Relaxed structures from a DFT study of N on O's site near the interface of SiO2 on Si(001)

They can include metastable forms and reference structures, such as a clean host or a free molecule. Learned potentials proposed many of the starting structures, and made any amorphous part.

A periodic cell (H12NO171Si332, charge +1), relaxed in HSE06:
516
Lattice="12.1738 12.1738 0 -12.1738 12.1738 0 -0.3008 0.1299 29.8115" pbc="T T T"
O 0.956 8.355 0.021
O 6.01 6.095 0.102
Si -2.794 11.266 0.097
O 5.973 18.276 0.131
O 3.791 13.583 0.244
Si 7.108 10.587 0.324
O -8.352 13.559 0.269
Si -0.44 19.816 0.32
Si 2.453 8.97 0.406
Si 2.479 21.106 0.373
O -1.712 10.161 0.536
Si 4.517 5.573 0.618
Si -0.456 7.711 0.649
Si -5.036 10.583 0.635
Si -9.898 13.104 0.595
Si 2.239 13.127 0.57
Si 4.484 17.74 0.634
Si -4.655 18.777 0.639
Si -0.248 3.949 0.742
Si -4.72 6.662 0.692
Si 9.75 11.484 0.691
Si -6.869 14.097 0.724
Si 5.268 14.142 0.683
O 10.514 12.875 0.788
Si -0.272 16.182 0.763
O -1.236 21.128 0.841
Si -2.622 3.385 0.873
O -2.339 12.566 0.924
Si -2.614 15.511 0.896
Si -9.858 10.973 1.686
Si 2.338 11.004 1.691
Si 3.534 7.361 1.804
Si 7.274 8.649 1.795
Si 6.179 12.249 1.772
Si 3.525 19.53 1.823
Si -6.05 12.255 1.939
Si 1.155 2.487 1.971
Si -0.056 5.904 1.993
Si -4.96 8.624 1.953
Si -1.245 9.461 1.958
Si 1.107 14.67 1.957
Si -0.118 18.2 1.961
Si -3.756 5.026 2.055
Si -7.323 15.939 2.065
Si 4.822 15.936 2.079
Si -3.756 17.164 2.063
Si -1.491 22.072 2.149
Si -2.516 13.598 2.183
Si 9.901 13.715 2.182
Si 4.239 11.575 3.092
Si -6.841 8.027 3.244
Si 5.375 8.066 3.159
Si 0.545 10.434 3.189
Si -7.995 11.56 3.156
Si 7.946 12.815 3.243
Si 1.75 18.869 3.243
Si 0.54 22.675 3.229
Si 2.959 3.184 3.324
Si 1.791 6.666 3.261
Si -3.121 9.121 3.349
Si 2.921 15.346 3.318
Si -1.905 5.592 3.398
Si 8.935 9.11 3.42
Si -4.353 12.88 3.431
Si -0.596 13.974 3.428
Si -5.521 16.482 3.424
Si 6.656 16.472 3.404
Si -1.927 17.774 3.387
Si -0.479 1.884 3.549
Si 3.588 13.411 4.523
Si -6.168 6.194 4.641
Si 6.018 6.231 4.609
Si 1.149 8.566 4.553
Si -7.412 9.815 4.641
Si 4.788 9.829 4.592
Si -8.612 13.417 4.558
Si 1.12 20.755 4.557
Si -1.262 3.754 4.742
Si 2.391 4.952 4.731
Si -3.717 10.989 4.679
Si 8.426 11.013 4.692
Si -0.034 12.139 4.719
Si 7.291 14.617 4.673
Si -1.286 15.879 4.673
Si 2.356 17.132 4.707
Si -2.507 7.374 4.773
Si -12.197 12.171 4.79
Si -4.952 14.673 4.787
Si -2.528 19.528 4.787
Si 4.232 5.576 6.026
Si -0.631 7.996 6.028
Si 2.965 9.179 5.955
Si -5.566 10.389 6.016
Si 6.585 10.41 6.022
Si 1.814 12.801 5.991
Si -6.825 14.027 6.018
Si 5.399 14.009 5.952
Si 0.527 16.499 6.036
Si 4.204 17.728 6.023
Si -0.652 20.173 6.029
Si 2.936 21.357 5.981
Si -3.093 3.079 6.056
Si 0.561 4.357 6.079
Si -4.362 6.755 6.059
Si -1.894 11.582 6.05
Si 10.264 11.584 6.062
Si -10.352 12.823 6.054
Si -3.094 15.275 6.07
Si -4.378 18.928 6.073
Si 1.167 14.645 7.345
Si 4.812 15.856 7.328
Si 1.163 2.492 7.387
Si -3.739 4.911 7.395
Si -0.053 6.174 7.412
Si 3.59 7.385 7.376
Si -4.958 8.577 7.41
Si 7.215 8.591 7.407
Si -1.282 9.78 7.42
Si -9.797 10.988 7.397
Si 2.376 10.986 7.364
Si -6.176 12.216 7.38
Si 5.985 12.228 7.381
Si -2.489 13.43 7.392
Si 9.678 13.43 7.404
Si -7.378 15.881 7.365
Si -3.74 17.092 7.415
Si -0.069 18.325 7.386
Si 3.574 19.545 7.376
Si -1.288 21.954 7.428
Si -0.667 1.879 8.746
Si 2.983 3.111 8.742
Si -1.895 5.532 8.739
Si 0.549 10.413 8.749
Si 4.174 11.596 8.747
Si -4.336 12.833 8.73
Si 7.828 12.833 8.731
Si -0.657 14.049 8.729
Si 2.989 15.26 8.706
Si 6.608 16.462 8.739
Si -1.896 17.712 8.745
Si 1.76 18.913 8.741
Si 1.777 6.759 8.754
Si -6.777 7.957 8.764
Si 5.403 7.964 8.771
Si -3.12 9.16 8.771
Si -7.982 11.595 8.756
Si -5.565 16.459 8.759
Si -3.124 21.339 8.774
Si 0.542 22.59 8.761
Si -1.268 3.711 10.105
Si 2.387 4.924 10.112
Si -2.529 7.314 10.128
Si 1.136 8.573 10.095
Si -7.377 9.781 10.116
Si 4.79 9.787 10.117
Si -3.73 11.014 10.097
Si 8.441 11.018 10.097
Si -12.241 12.248 10.117
Si -0.064 12.245 10.107
Si -8.596 13.444 10.092
Si 3.566 13.438 10.087
Si -4.933 14.646 10.114
Si 7.237 14.653 10.104
Si -1.262 15.878 10.095
Si 2.392 17.077 10.09
Si -6.177 18.283 10.129
Si 5.996 18.279 10.12
Si -2.529 19.493 10.13
Si 1.132 20.735 10.087
Si -9.216 9.15 11.437
Si -1.905 11.639 11.449
Si 5.398 14.036 11.438
Si -0.687 20.113 11.448
Si -3.107 3.116 11.458
Si 0.579 4.291 11.467
Si 4.18 5.51 11.522
Si -4.35 6.685 11.502
Si -0.686 7.936 11.452
Si 2.956 9.151 11.45
Si -5.555 10.411 11.461
Si 6.618 10.415 11.457
Si 10.265 11.643 11.452
Si 1.75 12.848 11.477
Si -10.417 12.854 11.476
Si -6.77 14.034 11.453
Si -3.098 15.286 11.459
Si 0.584 16.456 11.458
Si 4.18 17.679 11.508
Si -4.348 18.86 11.503
Si -0.025 6.111 12.807
Si -4.979 8.558 12.778
Si 7.194 8.56 12.772
Si -1.335 9.778 12.761
Si -9.836 10.975 12.757
Si 2.333 10.974 12.768
Si -6.172 12.235 12.834
Si 6.005 12.243 12.821
Si -2.489 13.48 12.819
Si 9.682 13.486 12.816
Si 4.813 15.824 12.843
Si -0.024 18.284 12.792
Si 3.544 19.53 12.844
Si -1.336 21.953 12.757
Si 1.194 2.498 12.888
Si -3.721 4.87 12.915
Si 3.533 7.352 12.861
Si 1.19 14.665 12.888
Si -7.363 15.825 12.854
Si -3.716 17.043 12.913
Si -3.181 9.209 14.109
Si 8.994 9.208 14.102
Si 0.504 10.322 14.094
Si -8.035 11.564 14.127
Si 4.148 11.571 14.115
Si 0.507 22.507 14.077
Si -0.672 1.91 14.202
Si -1.808 5.51 14.182
Si -6.788 7.983 14.16
Si 5.384 7.987 14.151
Si -4.338 12.93 14.168
Si 7.834 12.939 14.162
Si -0.673 14.075 14.209
Si -1.804 17.689 14.177
Si 1.744 18.88 14.232
Si 1.739 6.686 14.264
Si -9.122 15.194 14.293
Si 3.056 15.198 14.279
Si -5.585 16.406 14.277
Si 6.586 16.4 14.278
Si -2.457 7.405 15.413
Si -3.796 11.071 15.441
Si 8.372 11.072 15.422
Si -0.097 12.15 15.424
Si -2.453 19.585 15.416
Si -0.101 24.331 15.406
Si -6.186 6.164 15.487
Si -7.397 9.792 15.534
Si 4.778 9.795 15.519
Si -6.184 18.349 15.48
Si 1.06 20.726 15.542
Si -1.239 3.71 15.638
Si 2.497 4.879 15.634
Si 1.05 8.535 15.567
Si -8.597 13.276 15.631
Si 3.601 13.285 15.617
Si -1.237 15.888 15.63
Si 2.506 17.08 15.588
Si -5.031 14.572 15.753
Si 7.157 14.576 15.761
Si -4.218 6.59 16.649
Si -1.88 11.412 16.734
Si 10.283 11.436 16.707
Si -4.223 18.782 16.651
Si -9.336 9.358 16.807
Si 2.844 9.357 16.797
Si -5.737 10.936 16.77
Si 6.439 10.932 16.753
Si -10.417 12.275 16.819
Si 1.792 12.282 16.796
Si -3.264 3.561 16.901
Si -0.933 8.425 16.891
Si -3.279 15.74 16.871
Si 0.703 16.49 16.93
Si -0.918 20.635 16.861
Si 0.68 4.278 16.979
Si 4.323 5.58 17.003
Si -6.659 13.224 17.008
Si 5.537 13.218 17
Si 4.309 17.75 17.002
O -3.832 5.08 17.149
O -3.868 17.252 17.111
O -1.427 22.131 17.229
O -1.425 9.929 17.258
O -9.849 10.822 17.31
O 2.339 10.825 17.296
O 0.39 5.733 17.642
O 0.397 17.931 17.616
H -7.354 16.535 17.707
H 4.786 16.517 17.696
O -4.321 7.639 17.892
H -2.122 12.287 17.91
H 10.039 12.315 17.88
O -4.319 19.813 17.913
O 3.105 8.435 18.136
O 6.872 10.16 18.145
O 3.086 20.596 18.142
O -5.3 10.159 18.161
O -10.961 12.903 18.221
O 1.312 12.94 18.202
O 1.12 15.516 18.172
O 0.987 3.302 18.257
O -2.914 3.078 18.427
O -0.893 7.769 18.386
O -2.93 15.284 18.404
O -0.832 20.009 18.364
Si 4.164 7.306 18.639
Si 4.152 19.472 18.645
Si -5.143 8.68 18.804
Si 7.035 8.694 18.814
Si -0.473 18.52 18.837
Si -0.462 6.304 18.887
O -6.627 8.064 18.954
O 5.556 8.068 18.983
O -1.811 17.649 19.003
Si 1.506 2.032 19.115
O -1.74 5.369 19.14
Si 1.625 14.263 19.055
Si -7.621 13.489 19.224
Si 4.633 13.468 19.234
O -9.051 14.3 19.304
O 3.235 14.34 19.298
Si -2.516 16.323 19.586
Si -2.505 4.052 19.665
O -7.869 11.983 19.813
O 4.309 11.976 19.823
O 3.701 6.699 20.09
O 3.719 18.885 20.12
O 0.469 6.374 20.186
O -4.337 8.825 20.192
O 7.843 8.887 20.197
O 5.723 14.174 20.207
O -6.595 14.278 20.199
O 0.403 18.529 20.172
O -3.812 4.548 20.445
O 0.773 14.155 20.428
O -3.811 16.795 20.398
O 0.69 1.879 20.517
O -1.434 15.582 20.492
O -1.524 3.232 20.614
H -10.065 10.958 20.58
H 2.1 10.986 20.595
O -6.152 17.86 20.812
O 6.074 17.893 20.787
Si -8.736 11.341 21.05
Si 3.434 11.356 21.064
O -1.605 13.047 21.131
O -4.22 13.575 21.062
H 2.381 20.187 21.093
H 2.373 7.984 21.15
O -3.42 11.107 21.184
Si -0.649 14.364 21.168
Si -0.689 2.086 21.354
Si 4.636 6.306 21.369
O 8.639 11.141 21.404
O 8.049 13.649 21.393
Si 4.7 18.51 21.375
Si -4.933 4.887 21.527
Si -4.064 9.671 21.542
O 10.562 12.928 21.507
Si -5.651 14.167 21.507
Si -4.931 17.068 21.504
Si 8.072 9.648 21.605
Si 6.544 14.169 21.602
Si 0.519 6.933 21.694
O -7.993 10.049 21.675
O 4.159 10.052 21.689
Si -3.075 12.602 21.659
Si 0.531 19.132 21.657
O 1.679 20.258 21.744
O 1.774 7.924 21.897
O -0.855 7.722 21.987
Si 9.064 12.559 22.02
O -5.445 15.655 22.102
O 6.623 15.692 22.133
O -0.868 19.798 22.088
O 3.895 5.176 22.247
O 4.955 7.629 22.226
O -7.121 7.667 22.205
O -8.853 12.461 22.214
O 3.319 12.486 22.22
O -5.479 9.809 22.294
O 4.005 17.383 22.296
O 6.655 9.688 22.354
O -3.044 8.955 22.55
O -3.037 21.09 22.547
Si -6.953 9.227 22.581
Si 5.152 9.184 22.604
O -6.35 13.235 22.642
O 0.817 17.865 22.618
O 0.594 5.66 22.689
O 5.814 13.228 22.702
O -0.396 14.803 22.704
O -4.395 17.985 22.726
O -4.388 5.786 22.758
O -0.412 2.592 22.871
O -8.35 14.813 23.129
Si -1.795 8.194 23.197
Si -7.878 13.28 23.197
Si 4.281 13.287 23.231
O 3.848 14.835 23.172
O -2.208 16.709 23.172
O -2.315 4.37 23.32
O -3.162 12.749 23.271
Si -1.814 20.348 23.253
Si 3.768 4.188 23.52
Si 3.871 16.387 23.563
O 8.903 12.601 23.659
Si -1.162 15.671 23.832
Si -3.238 17.765 23.831
Si -3.233 5.579 23.867
Si -1.238 3.389 24.015
O -2.361 6.922 24.03
O -2.449 19.139 24.137
O 2.344 4.432 24.219
Si 0.972 5.258 24.198
O -0.916 9.098 24.221
O -7.195 9.389 24.182
O 4.904 9.383 24.201
Si 1.089 17.484 24.152
O 2.462 16.678 24.276
O -0.94 21.285 24.254
O -0.926 12.382 24.499
Si -2.352 13.123 24.606
O -7.235 16.667 24.601
O 11.203 12.301 24.662
O -7.967 12.625 24.683
O 4.189 12.615 24.705
O -0.085 16.505 24.697
O 5.036 16.663 24.663
O -0.176 4.296 24.833
O -2.048 14.698 24.762
O -2.089 2.412 24.998
O -10.511 11.972 24.999
O 1.65 11.975 24.98
Si 9.779 12.993 24.972
O 1.16 18.835 25.018
O 1.127 6.605 25.058
O 4.79 19.192 25.15
O 4.787 7.02 25.151
O -3.852 17.178 25.194
O -3.827 5.167 25.3
Si -6.752 8.473 25.444
Si 5.396 8.48 25.453
O -5.129 8.463 25.611
O 7.027 8.503 25.581
Si 0.178 12.123 25.632
Si -11.956 12.081 25.71
Si 4.882 5.559 25.812
Si -1.016 9.33 25.827
Si -9.106 12.264 25.768
Si 3.037 12.251 25.775
O -3.168 12.667 25.903
Si 4.924 17.751 25.856
Si -1.001 21.497 25.862
O -2.607 9.374 26.086
O -2.59 21.599 26.154
O -0.273 10.702 26.3
O 9.223 12.495 26.449
O -0.199 22.823 26.39
Si 1.095 7.329 26.493
O 2.237 8.475 26.526
Si 1.121 19.512 26.477
O 2.243 20.673 26.547
O -0.33 8.093 26.634
Si -4.12 9.247 26.611
Si 8.057 9.203 26.617
O 0.278 13.446 26.605
O -0.324 20.238 26.634
O 0.311 1.242 26.661
O 3.611 5.195 26.718
O -8.871 10.986 26.719
O 3.274 10.969 26.722
Si -4.49 17.106 26.663
O -5.952 17.778 26.696
Si -4.45 5.085 26.77
O -4.721 10.74 26.788
O -9.275 13.542 26.758
O 2.869 13.527 26.764
O 3.656 17.356 26.754
O 6.235 17.872 26.782
O -7.366 8.957 26.864
O 4.791 8.951 26.883
O 7.433 10.678 26.905
O -4.766 15.585 27.11
Si -3.893 12.067 27.192
O 7.485 15.721 27.194
Si -8.85 9.467 27.253
Si 3.293 9.45 27.253
Si -10.613 14.068 27.508
Si 1.521 14.07 27.483
O 1.362 6.173 27.617
Si 8.119 11.977 27.56
O 1.73 15.688 27.647
O 1.379 18.335 27.577
O 1.739 3.514 27.666
O -3.51 17.887 27.684
Si 2.463 4.979 27.817
O -3.481 5.88 27.802
O 7.156 13.229 27.817
Si 2.47 17.14 27.812
O -4.874 13.138 27.882
O -4.026 8.478 28.028
O -4.013 20.496 27.963
O -2.822 11.649 28.328
Si -4.894 14.658 28.418
Si 7.226 14.729 28.425
Si -3.409 19.167 28.681
Si -3.454 7.174 28.809
O 3.007 9.386 28.846
O -9.111 9.41 28.852
O -10.889 13.365 28.941
O 1.24 13.373 28.918
H 5.884 10.389 29.03
O -1.812 19.346 29.038
H -0.135 4.301 29.148
H -6.134 10.485 29.214
O 5.82 14.885 29.221
H -0.171 16.513 29.161
O 3.202 5.163 29.251
N 8.347 11.362 29.272
O -6.283 14.766 29.256
O -3.636 15.082 29.335
O 3.166 17.334 29.268
O -1.931 7.451 29.352
O 8.481 14.971 29.412
O 0.735 20.556 29.687
